DFT results

r²SCAN run on monoclinic Cd2Si2AsP3 (space group C2), (101) surface plane finished: surface energy per unit area = 0.78 J m⁻²
r²SCAN run on Li12MgZn12In4Ge16 (space group I-43m), (110) surface finished: surface energy per unit area = 0.65 J m⁻²
r²SCAN run on SrLa2C6 (space group P21) finished: ΔEf = -0.31 eV atom⁻¹
derived from AMSET without the carriers' screening of phonons (r²SCAN's bands fitted to HSE06's, with spin-orbit coupling), and from the phonons' Boltzmann equation (r²SCAN+rVV10) run on Ga2GeTe2 (space group R3m), temperature: 300 finished: peak n-type ZT at 600 K with the lattice thermal conductivity scaled from 300 K = 0.3
r²SCAN run on Y4SiSe3 (space group Pm-3m) finished: crystal density = 5.33 g/cm³, energy relative to the most stable decomposition products = 19 meV per atom, cohesive energy of the solid = 5.41 eV atom⁻¹, total DOS at the Fermi energy = 0.32 per eV per atom
r²SCAN run on monoclinic Pd2WO4 (space group C2/c) finished: volume = 12.6 Å³/atom
Boltzmann equation in PET-MAD, on a structure that the potential relaxed and DFT didn't run on HfS3 (space group P21/m), temperature: 300 finished: relative coherence contribution to the lattice thermal conductivity at 300 K (BTE, machine-learned potential) = 1.00 %, four-phonon scattering fraction for heat-carrying phonons at 300 K (BTE, MLIP) = 9.0 %, phonon mean free path at 50% cumulative lattice thermal conductivity at 300 K (BTE, machine-learning potential) = 86.9 nm, lattice thermal conductivity along the a axis at 300 K from the Boltzmann transport equation with a machine learning interatomic potential = 9.20 W m-1 K-1, b-axis lattice thermal conductivity at 300 K (machine-learned interatomic potential, phonon BTE) = 21.50 W m-1 K-1, c-axis κ_lat at 300 K from Boltzmann transport with a machine-learned force field = 0.86 W m-1 K-1
HSE06 run on cubic K4Tl4Al6Si6O24ClF (space group P23), temperature: 300 finished: c-axis lattice thermal conductivity at 300 K from the Boltzmann transport equation with HSE06 = 1.38 W m-1 K-1
r²SCAN run on hexagonal DyZnGa (space group P6_3mc) finished: volume = 19.7 Å³/atom
r²SCAN+rVV10 run on trigonal Rb2KBi2ScS6 (space group P-3m1) finished: bulk modulus = 48 GPa
r²SCAN+U run on monoclinic Cs2TlCuO2 (space group C2/c) finished: magnetic moment = 0.00 μ_B/atom
r²SCAN+rVV10 run on MgZn2BeS4 (space group I-42m) finished: crystal density = 3.25 g/cm³, energy relative to the most stable decomposition products = 36 meV per atom, cohesive energy of the solid = 3.86 eV atom⁻¹
r²SCAN run on hexagonal Zr5Al (space group P-6m2) finished: magnetic moment = 0.00 μ_B/atom
r²SCANh run on Ag2AuSn5P6 (space group I-42m) finished: ΔEf = -0.04 eV atom⁻¹
G0W0 with spin-orbit coupling run on tetragonal Li2InAlSi2 (space group I-42d) finished: calculated band gap = 0.65 eV
r²SCAN run on Cs5KTi2O7 (space group P21) finished: bulk modulus = 34 GPa
anisotropic Eliashberg theory in r²SCAN run on cubic Nb2Ru6B (space group Fm-3m), spin-orbit: if heavy finished: anisotropic Eliashberg Tc (r2SCAN, with any spin-orbit correction) = 1.2 K
r²SCAN run on tetragonal Co3AlO6 (space group I4_1/amd) finished: magnetic moment = 0.00 μ_B/atom
HSE06 run on hexagonal LaNb3O6 (space group P6_3/mcm) finished: ΔEf = -2.87 eV atom⁻¹
r²SCAN run on tetragonal TaWN (space group P4/nmm) finished: volume = 12.4 Å³/atom
r²SCAN run on orthorhombic Ag4Bi2O5 (space group Pmm2) finished: ΔEf = -0.55 eV atom⁻¹
r²SCAN run on orthorhombic CdSiP2 (cadmium silicon phosphide) (space group Pna2_1) finished: bulk modulus = 82 GPa [experimental value: CdSiP2 (chalcopyrite, I-42d): bulk modulus = 97 GPa]
strained cells' stresses (r²SCAN) run on hexagonal Na2MgSn (space group P6_3/mmc), temperature: 600, bands: hse06, carriers: holes, doping: 19 finished: longitudinal elastic modulus (AMSET input) = 54 GPa
r²SCAN run on hexagonal RuSe (space group P6_3/mmc) finished: ΔEf = -0.02 eV atom⁻¹